First-principles data

Crystal, Space group, System, Method, Remark, Result
"Ge(111), with one H on each top Ge atom", -, "etch step (*Ge)GeF3 + H(g) → *Ge• + GeHF3(g) (H• breaking the last Ge-Ge back bond), 1.25 nm² cell", r2SCAN+rVV10, -, zero-point contribution to the reaction energy with reactants and products both at infinite separation 0.20 eV
C2H5SH adsorbed on the clean NiO(100) surface, -, "adsorbed without dissociation, 0.73/nm²", r2SCAN+rVV10, no Hubbard U, shortest bond from adsorbate S to surface Ni 2.37 Å
amorphous Ga-Zn-O with Ga:Zn = 1:5, -, "O atom (bonded to 4 Zn; 3.20 Å from the defect) at an O vacancy holding one H (charge +1; as H on metal; the missing O was bonded to 4 Zn; nearest metals Zn at 1.6 Å, Zn at 2.0 Å, Zn at 2.1 Å, Zn at 2.9 Å and Zn at 3.5 Å)", r2SCAN, such values missed their lab check; a learned potential made the glass, nuclear quadrupole coupling constant C_Q of ¹⁷O 1.31 MHz; η_Q 0.54
amorphous InGaZnO4, -, "O atom (neighbours Zn at 1.95 Å (which has 5 O), Ga at 2.06 Å (5 O), In at 2.10 Å (5 O), In at 2.21 Å (6 O); 2.57 Å from the defect) at an O vacancy with one H 2.9 Å away (charge 0; as H on metal; the missing O was bonded to 3 In and 1 Ga; the metals nearest to the vacant site are In at 1.8 Å, In at 2.2 Å, Ga at 2.2 Å, In at 3.4 Å and In at 3.6 Å)", LAK on r2SCAN geometries, a learned potential made the glass; it may ionize in a larger cell; this form is never the stable one in HSE06, s-projected atomic spin population (PAW sphere) 0.004 electrons; on-site p spin magnetisation within the PAW radius 0.049 electrons
isolated Pt adatom on Cu(100) under 3% biaxial tensile strain, -, -, transition-state theory on RPBE with r2SCAN+rVV10's prefactor, not checked against measurements, Γ_hop per path in the easiest direction at 25 °C 6.9e-05 s⁻¹; Γ_hop per path in the easiest direction at 100 °C 0.15 s⁻¹; Γ_hop per path in the easiest direction at 250 °C 930 s⁻¹; Γ_hop per path in the easiest direction at 400 °C 120000 s⁻¹
amorphous Si3N4 slab bearing 4.3 NH2 and 4.3 NH per square nanometer of surface, -, "etch step (*N)3SiF + HF(g) → (*N)2SiF2 + *NH (HF breaking the Si-N back bond, with a neighbouring group of the surface as the proton's relay), central Si with r(Si–F) = 1.60 Å and r(Si–N) = 1.73, 1.76, 1.78 Å before reaction, scissile bond 1.78 Å, A_cell = 1.16 nm²", r2SCAN+rVV10, "one patch of a glass that a learned potential made; one site of one small amorphous model; the surface is metastable, as it has a lower form", "computed band gap of the thin slab before the reaction step, including surface states 3.88 eV"
amorphous indium gallium zinc oxide with an atomic ratio of In:Ga:Zn = 3:2:1, -, "O atom (bonded to 2 Ga and 1 Zn; 3.99 Å from the defect) at interstitial H (charge -1; as a hydroxyl; nearest metals Zn at 2.4 Å, Zn at 2.6 Å, Ga at 2.7 Å, In at 2.7 Å and In at 3.0 Å)", r2SCAN, "not checked against measurements; a learned potential made the glass; metals trap two of the electrons, and in HSE06 such forms are almost never as stable as charge +1; includes a lasting rearrangement of the glass; without the cell's charged background, about 0.2 eV higher per unit of positive charge; with the core hole its sign may differ", initial-state oxygen 1s core-electron binding energy minus its mean value in the film without defects 0.20 eV; initial-state O 1s core-level binding energy shift relative to the same atom in the defect-free structure -0.10 eV
Al(CH3)Cl adsorbate on Al/Cu-terminated η2-CuAl(001) slab (axes b < c < a), -, -, rev-vdW-DF2, -, Bader net charge Q_ads -0.06 e; ΔΦ_ads at an area of 1.23 nm² per adsorbate 0.22 eV; highest harmonic vibrational frequency of the adsorbate 3015 cm-1
a bilayer of BiTeCl (Te-Bi-Cl from the bottom) sliding from AbC AbC to AbC BcA stacking, -, "sites lettered from the bottom, anions in capitals", optB86b-vdW, not checked against measurements; sensitive to the choice of valence shells, AbC AbC stacking interlayer binding energy 16.60 meV/Å^2; barrier for layer sliding away from the AbC AbC registry 24.44 meV per unit cell; energy barrier per unit area for interlayer sliding away from AbC AbC stacking 1.573 meV/Å^2; E_b for sliding from AbC BcA stacking 17.82 meV per unit cell; maximum interlayer shear stress for sliding out of AbC AbC stacking 318 MPa
wurtzite GaN, #186, "As_N–H_i center, charge 0, spin 1/2, about Cs symmetry, nucleus: N with 4 Ga at 1.90 to 1.96 Å, 1.96 Å from the atom with the most spin, mean of 2 alike", HSE06, this charge is never the stable one, smallest-magnitude principal value of the ¹⁴N hyperfine tensor 25.4 MHz; principal component of A(¹⁴N) with the second-largest magnitude 25.4 MHz; ¹⁴N HFC tensor principal value of greatest magnitude 34.5 MHz; core polarisation term of the ¹⁴N isotropic HFCC -2.51 MHz
zinc-blende InP, F-43m, "interstitial Al, charge +2, 1 unpaired electron", r2SCAN, -, isotropic on-site force constant of Al 7.0 eV/Å²
SiO2-covered 4H-SiC(11-20), -, O atom (bonded to 3 Si at 1.81 to 1.84 Å; 0.4 Å from the defect's centre; 2.6 Å into the 4H-SiC from the interface) at a C vacancy (charge 0; 2.2 Å into the 4H-SiC from the interface) in a stack, r2SCAN ΔSCF on HSE06 geometries, atoms' shifts narrowly missed their lab check; one small model of the interface; atoms move off their sites, change in the same atom's O 1s binding energy on introducing the defect 1.41 eV
baddeleyite-type HfO2, -, "F_O–Lu_Hf center, lowest-energy configuration for each charge state", DD-r2SCAN, not checked against measurements, "Ω_rel at q = 0 4.8 Å^3; formation energy sensitivity to equibiaxial tensile strain in the (001) plane for the defect with charge 0, ∂E_form/∂ε -81 meV/%; strain derivative of the defect formation energy under uniaxial tension along [100], charge state 0 -36 meV/%"
pristine Pd(111), -, "Hf atom (bonded to 4 Cl, and to 3 Pd of the surface) of intact adsorbed HfCl4, at a coverage of 0.95/nm²", RPBE ΔSCF on r2SCAN+rVV10 geometries, "its lab check passed, but had no case like this; its calibration, in a metal, may not carry over; less sure for a transition metal in a compound", "binding energy of the Hf 4f7/2 photoemission line (zero at the Fermi level, calibrated using one measured line) 15.59 eV"
TiN, Fm-3m, "free-standing 1.06 nm thick (100) film, 5 atomic layers, with 5.6 O atoms/nm² adsorbed in an ordered layer on the top face", r2SCAN, partly reconstructed from the ideal cut, Fermi-level DOS normalized per conductor atom 0.377 states/(eV atom)
wurtzite AlN with Y on 33.3% of the cation sites, -, "(0001) film at 0% biaxial strain, one quasi-random Al32Y16N48 cell, uniform polarization reversal through the layered hexagonal structure", LDA, not checked against measurements, "energy barrier for polarization reversal 305.2 meV per formula unit; energy of the switched state referenced to the as-built state, dopants staying on the same sites 1.1 meV per formula unit"